CuHfZn4 (space group P4/mmm) by DFT (r2SCAN) -> lightness (L*) 78, a* (CIELAB colour) 4, b* 0.00, CIELAB chroma C* 4
Ga3Nb5 (space group I4/mcm) by DFT (r2SCAN) -> lightness (L*) 78, a* (CIELAB colour) -1, b* -1, CIELAB chroma C* 1
RuS (space group P4/nmm) by r2SCAN+rVV10 -> lightness (L*) 73, a* (CIELAB colour) -4, b* 0.00, CIELAB chroma C* 4
LaMgPtAl (space group Cmc21) by DFT (r2SCAN) -> lightness (L*) 79, a* (CIELAB colour) -1, b* 0.00, CIELAB chroma C* 1
AlGe2In2RhSc3 (space group Amm2) by DFT (r2SCAN) -> lightness (L*) 75, a* (CIELAB colour) 0.00, b* -3, CIELAB chroma C* 3
AsNiSe (space group Pca2_1) by DFT (r2SCAN) -> lightness (L*) 76, a* (CIELAB colour) 3, b* -3, CIELAB chroma C* 4
Ag3Ni4O12Sr (space group Im-3) by r2SCAN+U -> lightness (L*) 63, a* (CIELAB colour) -4, b* -1, CIELAB chroma C* 4
HfRuPtCu (space group Pmmm) by DFT (r2SCAN) -> lightness (L*) 80, a* (CIELAB colour) -1, b* 0.00, CIELAB chroma C* 1
In6LaPd (space group P4/mmm) by DFT (r2SCAN) -> lightness (L*) 83, a* (CIELAB colour) 0.00, b* -2, CIELAB chroma C* 2
Y4CuSe2S (space group P2/m) by DFT (r2SCAN) -> lightness (L*) 64, a* (CIELAB colour) 4, b* 13, CIELAB chroma C* 13
Ba3Ga2Al3 (space group P63/mmc) by DFT (r2SCAN) -> lightness (L*) 77, a* (CIELAB colour) 0.00, b* 1, CIELAB chroma C* 1
Ba2Bi3CaPt4 (space group P-4m2) by r2SCAN+rVV10 -> lightness (L*) 74, a* (CIELAB colour) 3, b* 6, CIELAB chroma C* 7